When O on N's site with added H near the interface of Si3N4 on the polar faces of GaN (6.0 Å into the GaN from interface 2, the N face, (000-1), of GaN against Si3N4) is calculated with HISS (remark: one site in one model; a metastable level in HSE06; the same calculation in HSE06 missed its lab check), the thermodynamic charge-state transition energy (+1/0) from the valence band top of GaN is 1.68 eV.
We ran HSE06 on interstitial oxygen close to the interface between Al2O3 and GaN(0001) (0.0 Å into the GaN from interface 2, the N face, (000-1), of GaN against Al2O3, bonded to 3 Ga at charge +2, bonded to 3 Al at charge -2) (remark: one site in one model; a metastable level; not converged with the cell's size; this method missed its lab check) and found that its thermodynamic charge-state transition energy (0/-1) from the valence band top of GaN is 2.42 eV, its Ec − E(0/-1), GaN is 0.79 eV, its (0/-1) charge transition level above the VBM of amorphous Al2O3 is 3.87 eV and its thermodynamic transition level (0/-1), energy below the conduction band minimum of amorphous Al2O3 is 1.57 eV.
We ran TASK on C on Ga's site near the interface of SiO2 on the polar faces of GaN (3.7 Å into the GaN from interface 1, the Ga face, (0001), of GaN against SiO2) (remark: one site in one model; the same calculation in HSE06 missed its lab check) and found that its thermodynamic charge-state transition energy (+1/0) from the valence band top of GaN is 2.30 eV and its thermodynamic charge-state transition energy (0/-1) from the valence band top of GaN is 2.87 eV.